crystal; symmetry; system; functional; remark; calculated bandgap [eV]
rubidium scandium oxide RbScO2; I-42d; under an applied pressure of 3 GPa; PBEsol; -; 3.81
SnPb3SSe3; R3m; -; CAM-B3LYP; -; 2.45
In2AsN; P4/mmm; -; HISS; -; 0.00
lead manganese iodide Pb2MnI6; P-31m; -; LDA; -; 1.55
Hf2Nb4CN5; P3m1; -; vdW-DF-cx; -; 0.00
AlB3N4; P-43m; ε_[110] = -1%, uniaxial; r2SCAN; -; 4.06
Pd3In intermetallic; Pm-3m; -1.5% isotropic strain within the (111) plane; PBEsol; -; 0.00
Ge3C; R3m; -; sX-LDA; -; 0.00
Cd5S2Se3; R3m; -0.5% biaxial strain in the (0001) plane; r2SCANh; -; 1.59
cesium potassium magnesium antimonide CsKMg2Sb2; P4mm; -; HSE06; -; 1.63
MnTlSn intermetallic; I4mm; -; HSE06; doubtful: it relaxed to a cell whose proportions differ from the given one's by over 8%; 0.00
TaWRu4Ir2; C2/m; -; HSE06; -; 0.00
Ga2Al2Te3S3; Cm; -; DD-PBE0; -; 1.65
HfCdZn; P4/nmm; on the lattice of HfAgZn; r2SCAN; -; 0.00
FrKF2; R-3m; -1.2% biaxial strain in the (0001) plane; CAM-B3LYP; -; 10.04
WMoRu2 intermetallic; P4/mmm; -; HSE06; -; 0.00